Q: What does DFT (r2SCAN) give for Ti₃N₂O₃ [Cm] (+0.5% biaxial strain parallel to (010))?
A: The lattice constant a is 9.754 Å, the lattice constant b is 3.815 Å, the lattice constant c is 9.894 Å, the density is 3.962 g/cm³, the mean distance to the nearest neighbour is 1.939 Å and the shortest distance from N to its first shell of neighbours is 1.970 Å.

Task: estimate the DFT (r2SCAN) result for NbZr2O6 [P-3m1] (+2.4% biaxial strain in the (0001) plane).
Answer: lattice constant a 3.659 Å, lattice constant c 8.495 Å, density 6.261 g/cm³, mean distance to the nearest neighbour 2.156 Å, shortest distance from Zr to its first shell of neighbours 2.176 Å and longest distance from Zr to its first shell of neighbours 2.227 Å

Q: What does PBE+U give for Sr4FeNbO8 [Cmmm]?
A: The lattice constant a is 5.655 Å, the lattice constant b is 12.76 Å and the lattice constant c is 5.650 Å.

Q: What does DFT-PBEsol give for a sheet of SnGeSSe?
A: The lattice constant a is 3.956 Å, the lattice constant b is 4.173 Å, the mean distance to the nearest neighbour is 2.529 Å, the height between the outermost atoms is 8.101 Å, the shortest distance from Ge to its first shell of neighbours is 2.392 Å and the longest distance from Ge to its first shell of neighbours is 2.642 Å.

Task: estimate the DFT-PBE result for Al2PAs [R3m] (+0.75% uniaxial strain along [11-20]).
Answer: lattice constant a 3.972 Å, lattice constant c 19.44 Å, density 2.984 g/cm³, mean distance to the nearest neighbour 2.410 Å, shortest distance from P to its first shell of neighbours 2.386 Å and longest distance from P to its first shell of neighbours 2.421 Å

Task: estimate the PBE+D3(BJ) result for WSTe [P-3m1] (-1.5% biaxial strain in the (0001) plane).
Answer: lattice constant a 3.271 Å, lattice constant c 13.05 Å, density 9.430 g/cm³, mean distance to the nearest neighbour 2.514 Å, shortest distance from W to its first shell of neighbours 2.416 Å and longest distance from W to its first shell of neighbours 2.710 Å

Q: What does DFT-PBE give for TiVWGe6 [P2] (-2.4% uniaxial strain along [010])?
A: The lattice constant a is 4.906 Å, the lattice constant b is 6.539 Å, the lattice constant c is 4.918 Å, the density is 8.716 g/cm³, the mean distance to the nearest neighbour is 2.584 Å and the shortest distance from Ti to its first shell of neighbours is 2.610 Å.

Task: estimate the PBE+D3(BJ) result for WMoS4 [Pm].
Answer: lattice constant a 5.466 Å, lattice constant b 3.155 Å, lattice constant c 6.280 Å, density 6.536 g/cm³, mean distance to the nearest neighbour 2.402 Å and β of the conventional cell 106.9 °